At the LDA level, Y4P3Bi (Pm-3m, #221) (under an applied pressure of 2 GPa) shows a calculated energy band gap of 0.00 eV.
According to PBEsol, Ga3Al3P4Sb2 (P3m1, #156) has a heat of formation of -0.27 eV/atom.
At the rev-vdW-DF2 level, MgZr4N5 (Immm) shows a calculated energy band gap of 0.00 eV.
At the r2SCAN level, MnPt4CoNi3 (Imm2, #44) ((001)-plane biaxial strain: +3%, cell clamped out of plane) shows an electronic DOS in a window of about ±0.2 eV centered on the Fermi energy of 0.766 states/eV per atom, a spin polarisation of the electronic states near the Fermi level of -32.94 %, a maximum site-projected spin moment of 3.999 μB, a strain energy of 31.02 meV/atom and a mean biaxial stress (tension positive) of 11.48 GPa.
According to PBEsol, CaHfPb2O6 (P4mm) has a me* of 0.28 m_0.
According to MACE-MPA-0 (machine-learned potential), YbMnIn5 (P4/mmm, #123) (remark: without LO-TO splitting) has a top zone-centre optical mode of 151 1/cm.
According to PBEsol, Pb3Nb2TiO9 (P-3m1, #164) has a calculated energy band gap of 0.00 eV.
At the PBEsol level, Ba2TiSnO6 (P4/mmm, #123) (+3.6% shear, axes [001] and [110]) shows a calculated energy band gap of 2.43 eV.
According to PBEsol+DMFT, Zr3Ti3GaBi2 (P-62m, #189) (ε_biax = +0.8% in the (0001) plane) has a largest screened d-shell local moment in the paramagnetic phase of 0.107 μB, a max. d-shell μ_inst of 1.651 μB and a quasiparticle mass renormalization of 1.099.
According to r2SCAN, Ti3Pt2NiSi3 (P3m1) (+1% uniaxial strain along [11-20]) has a hole effective mass (harmonic mean over directions) of 1.745 m_0, a strain energy of 1.004 meV/atom and a uniaxial tensile stress (negative in compression) of 2.172 GPa.
At the PBEsol+D3(BJ) level, In2AsP (Cm) (remark: doubtful: it includes the strain energy of another functional's geometry) shows a total energy with respect to the Cm-ordered phase of 1.250 meV/atom.
At the r2SCAN level, BaIr (Pnma, #62) shows a crystal density of 8.923 g cm⁻³, an avg. NN distance rNN of 2.799 Å, a length of lattice vector a of 9.036 Å, a unit-cell edge length b of 4.621 Å, a c of 5.875 Å and a minimum pair distance r_min around Ir sites of 2.421 Å.